DFT results

Task: estimate the ωB97M(2) with measured sublimation enthalpies result for the reaction Ir(CH2CHCH2)3(g) + 21 N2O(g) → Ir(s) + 9 CO2(g) + 9/2 H2(g) + 21 N2(g) + 3 H2O(g) (remark: the same calculation in ωB97M-V missed its lab check).
Answer: reaction enthalpy at 298 K -63.81 eV

Q: What does r2SCAN-D4//ωB97X-D3(BJ) give for the Co(CO)⁺ + SiH3 + 2e⁻ channel in electron ionization of gas-phase Co(SiH3)(CO) (remark: not checked against measurements)?
A: The thermochemical threshold energy at 0 K is 9.80 eV.

Q: What does r2SCAN on HSE06 geometries give for a Cl_C center in cubic diamond (carbon) (charge -1, spin 1, about C2v symmetry, nucleus: C with 4 C at 1.53 to 1.55 Å, 2.33 Å from the atom with the most spin, mean of 4 alike)?
A: The net spin on the atom (in its Voronoi cell) is 0.029 electrons.

Q: What does PBEsol ΔSCF on HSE06 geometries give for a Si atom (bonded to 1 H at 1.48 Å and 3 Si at 2.34 to 2.38 Å; 0.6 Å into the Si from the interface) in a stack of HfSiO4 film on the Si(001) substrate (remark: atoms' shifts narrowly missed their lab check; one small model of the interface; the frozen core made Si's shifts 12% too large in test molecules)?
A: The core-level Si 2p binding-energy shift (relative to the mean line inside the Si) is -0.07 eV, the initial-state part of the Si 2p shift (relative to the mean line inside the Si) is -0.27 eV and the final-state (screening) part of the Si 2p shift (relative to the mean line inside the Si) is 0.20 eV.

Task: estimate the r2SCAN meta-GGA result for WC (space group P-6m2) (WC-type structure, in tension along [10-10], other stresses relaxed).
Answer: transverse strain (perpendicular to the load and to [-12-10], at 1% tensile strain) -0.1 %, transverse strain (perpendicular to the load and to [-12-10], at 2.5% tensile strain) -0.3 %, transverse strain (perpendicular to the load and to [-12-10], at 5% tensile strain) -0.6 %, transverse strain (perpendicular to the load and to [-12-10], at 7.5% tensile strain) -0.9 %, transverse strain (perpendicular to the load and to [-12-10], at 10% tensile strain) -1.2 % and transverse strain (perpendicular to the load and to [-12-10], at 12.5% tensile strain) -1.5 %

Q: What does r2SCAN+rVV10 give for La/Al co-doped CaTiO3 perovskite (1 La replacing Ca and 1 Al replacing Ti per 8 f.u.) (SQS, no configurational averaging, zero stress, space group: P1) (remark: not checked against measurements)?
A: The mean bond length of Al is 1.918 Å, the shortest bond of Al is 1.902 Å, the effective coordination number of Al is 6, the largest displacement of Al from its ideal site is 0.01 Å and the largest displacement of O from its ideal site is 0.48 Å.

Task: estimate the ωB97M-V//ωB97X-D3(BJ) result for gaseous Re(O)Me (name: methyloxorhenium).
Answer: Re 5d share of the orbital emptied by vertical ionization 55 %, Re 6s share of the orbital emptied by vertical ionization 39 % and root-mean-square radius of the orbital emptied by vertical ionization 1.5 Å

Q: What does rev-vdW-DF2 give for SiC on the (211) surface of rhodium?
A: The net Bader charge on the adsorbate is 0.18 e, the work function change on adsorption (one adsorbate per 1.07 nm²) is 0.02 eV and the highest harmonic wavenumber of the adsorbate is 588 cm-1.

Task: estimate the PBEsol on rescaled r2SCAN geometries result for a free-standing 1.98 nm diameter [110] nanowire of Al (space group Fm-3m) (55 atoms per repeat, 300 K, current along the wire) (remark: not checked against measurements).
Answer: ballistic conductance 39.6 G₀, ballistic conductance per cross-sectional area 0.977 ×10¹⁵ S/m², ratio to the bulk's ballistic conductance per area 0.671 and ratio to the bulk's conductivity (at the same constant relaxation time) 0.423

Q: What does TASK on r2SCAN+rVV10 geometries give for a short-circuited metal-ferroelectric-metal capacitor of P4mm BaTiO3(001) with RuO2-terminated SrRuO3(001) as the metal (17 cation planes thick, ending in BaO, cubic perovskite SrRuO3 strained to fit the film, abrupt single-domain model, with Ca in place of all the outermost cations at its top interface, at the top electrode) (remark: the same calculation in r2SCAN+rVV10 missed its lab check; sensitive to spin; a band edge is near the Fermi level in r2SCAN+rVV10, so carriers may spill into the film; includes any change in the interface's bonding)?
A: The change in the electron barrier on polarization switching (pointing away from the electrode minus toward it) is 0.81 eV.

Q: What does rev-vdW-DF2 give for Al(dmap)I2 adsorbed on Al-terminated θ-CuAl2(001) (dmap: 1-dimethylamino-2-propoxide) (remark: some starts fell apart, so it may be short-lived)?
A: The shortest bond from adsorbate Al to surface Al is 2.67 Å, the shortest bond from adsorbate O to surface Al is 1.89 Å, the shortest bond from adsorbate I to surface Al is 2.75 Å, the longest C-C bond length within the adsorbate is 1.53 Å, the Al-O bond length within the adsorbate is 1.90 Å and the C-O bond length within the adsorbate is 1.45 Å.

Q: What does r2SCAN-D4/SMD//B3LYP-D4 give for H3PO4-assisted hydrolysis of the Si–N bond in the silicon nitride cluster model Si(NHSiH3)2(NH2)-NHSiH3 in aqueous solution (3 additional explicit water molecules, 1 M etchant, associative mechanism) (remark: this method missed its lab check)?
A: The Gibbs energy of the product complex relative to the separated reactants (25 °C) is -44.3 kJ/mol.

Task: estimate the r2SCAN ΔSCF result for the F_O-Sn_Zn associate in wurtzite zinc oxide (charge +1, atom: Sn with 3 O at 2.09 to 2.10 Å, part of the defect) (remark: such values missed their lab check, which had only other elements).
Answer: core-level Sn 3d binding-energy shift (relative to Sn on Zn's site at charge +2) -1.67 eV, initial-state part of the Sn 3d shift (relative to Sn on Zn's site at charge +2) -1.49 eV and final-state (screening) part of the Sn 3d shift (relative to Sn on Zn's site at charge +2) -0.18 eV

Task: estimate the transition-state theory on rev-vdW-DF2//r2SCAN+rVV10 result for the reaction O-H* + Hf(NMe2)4 → O-Hf(NMe2)3* + HNMe2 (Hf(NMe2)4 = tetrakis(dimethylamido)hafnium) at a full inhibitor layer of (dimethylamino)trimethylsilane (bound by SiMe3(NMe2) + H* → SiC3H9* + C2H7N; 3.0 per nm²) on hydroxylated monoclinic ZrO2(-111), with 4.5 bridging OH per nm² (1.33 nm² cell, gas at 10 Pa) (remark: not checked against measurements; from a constrained structure, not a true saddle; the final products' energy is unknown; with estimated vibrations).
Answer: log10 of the net rate per site in s⁻¹, ignoring competing reactions (150 °C) -50.3, log10 of the net rate per site in s⁻¹, ignoring competing reactions (250 °C) -42.2 and log10 of the net rate per site in s⁻¹, ignoring competing reactions (350 °C) -36.7

Q: What does PBE0-D3(BJ)/SMD//B3LYP-D4 with no outer waters give for the aqueous conversion of [Ni(NH3)3(H2O)3]²⁺ (octahedral, triplet) to [Ni(NH3)3(H2O)2]²⁺ (square pyramidal, triplet) (atom balance closed with H2O(liq)) (remark: not checked against measurements)?
A: The standard Gibbs energy change at 25 °C is 17.6 kJ/mol.

Task: estimate the PBE0-D3(BJ)//ωB97X-D3(BJ) result for the gas-phase dissociative electron attachment e⁻ + SbH2(SiMe3) → SbH(SiMe3)⁻ + H (remark: not checked against measurements).
Answer: thermochemical threshold energy at 0 K 1.21 eV

Q: What does binary-encounter-Bethe (BEB) theory on Hartree-Fock orbitals with an ωB97M-V threshold give for gaseous Mo(EtCp)(CO) (name: carbonyl(ethylcyclopentadienyl)molybdenum) (remark: not checked against measurements; Hartree-Fock's electronic state may differ from DFT's)?
A: The peak total electron-impact ionization cross section is 24.5 Å² and the electron energy at the peak of the ionization cross section is 74 eV.

Task: estimate the PBEsol on HSE06 geometries result for a Mg_Si center in diamond cubic silicon (space group Fd-3m) (net charge +1, spin state S = 3/2, defect symmetry ~Td) (remark: such values missed their lab check; a mean over unlike nuclei or directions; not corrected for spin contamination; values under 150 MHz may be the supercell's).
Answer: zero-field splitting D (spin-spin part only) 0.00 MHz and size of the zero-field splitting E (spin-spin part only) 0.00 MHz

Q: What does r2SCAN+rVV10 give for the band of the umbrella of CH3 bonded to N (3 modes per cell) at the reacting site after the step Ge-H* + Hf(NEtMe)4 → Ge-Hf(NEtMe)3* + HNEtMe on Ge(100)-(2×1) with the dangling bond of each dimer atom saturated by H (cell area 1.3 nm²) (remark: the product may have lower forms)?
A: The share of the named motion in the band is 79 %.

Task: estimate the r2SCAN+rVV10 result for bis(tert-butylimido)bis(dimethylamido)molybdenum adsorbed on clean TiN(100) surface (1.78 nm² supercell).
Answer: shortest distance from the molecule's N to the surface's Ti 1.93 Å, shortest distance from the molecule's Mo to the surface's N 2.06 Å, elongation of the molecule's most stretched Mo-N bond on adsorption 16 % and net Bader charge of the adsorbed molecule -1.49 e

Q: What does DFT (PBEsol) give for polar Pca2₁ ZrO2 containing Sc on 12.5% of cation sites together with compensating O-site vacancies on 3.12% of O sites (fully relaxed, one Zr28Sc4O62 SQS, uniform shift-across (SA) switching path through Pbcm, O passing through the cation planes) (remark: not checked against measurements; the polar phase is strongly distorted)?
A: The switching barrier is 164.5 meV per formula unit, the energy of the reversed state relative to the start, with the dopants left in place is 12.8 meV per formula unit and the spontaneous polarization (half the charge switched along c) is 74.5 μC/cm².

Task: estimate the B3LYP-D4/C-PCM result for the aqueous cleavage of the Si-N bond of Si(OSiH3)3-NHSiH3 (a cluster model of silicon oxynitride) by water (3 further explicit waters, in pure water, associative path) (remark: this method missed its lab check; ωB97M-V's Si-N barriers are far below those from measured etch rates).
Answer: Gibbs energy rise at 25 °C (between the two points that set ωB97M-V's barrier) 89.9 kJ/mol

Q: What does r2SCAN+rVV10 give for one H2 molecule in a-Si:H with 10 at.% H (H12Si108 model) (static, min.-energy site, 1 cell, d(center–nearest atom) = 2.32 Å in pristine glass, min. contact d(H···H) = 2.17 Å) (remark: a learned potential made the glass)?
A: The Bader charge of the molecule is -0.03 e, the bond length in the molecule is 0.750 Å, the largest displacement of an atom of the glass is 0.06 Å and the strain energy of the glass is 0.01 eV.

Task: estimate the r2SCAN meta-GGA result for an In atom (neighbours O at 2.08, 2.13, 2.15, 2.25 and 2.27 Å; nearest metal Ga at 2.85 Å; 2.31 Å from the defect) at an O vacancy (charge +1; the missing O was bonded to 1 In, 2 Ga and 1 Zn; nearest metals Ga at 1.8 Å, In at 2.3 Å, Zn at 2.7 Å, Ga at 2.8 Å and Zn at 3.2 Å) in amorphous 1:4:1 indium-gallium-zinc oxide (remark: not checked against measurements; a learned potential made the glass; this method's Ga and In couplings were 30 to 70% too small in two measured radicals; the isotropic part lacks core polarization; this form is never the stable one in HSE06).
Answer: isotropic ¹¹⁵In hyperfine coupling 999 MHz, principal ¹¹⁵In hyperfine value (smallest in size) 964 MHz, principal ¹¹⁵In hyperfine value (middle in size) 968 MHz and principal ¹¹⁵In hyperfine value (largest in size) 1067 MHz